Crystal & Symmetry & Method & Remark & ΔH_mix relative to NaI (Fm3̄m) and LiI (Fm3̄m) [meV atom⁻¹] \\
\hline
Na₃LiI₄ & Pm3̄m, no. 221 & DFT-PBEsol & doubtful: the cell and its end members may not have kept one structure & 17.77 \\